Calculated properties

Tungsten replacing gallium in zinc-blende gallium antimonide (q = +1, 2 unpaired spins) was studied in r²SCAN, where its W off-centering distance d_off equals 0.00 Å.